DFT results

BaGeNi2P in P4/nmm was studied in DFT (r2SCAN), where its density equals 6.14 g/cm³, its energy above competing phases equals 50 meV/atom, its cohesive energy equals 4.39 eV/atom and its states at Fermi level equals 0.67 per eV per atom.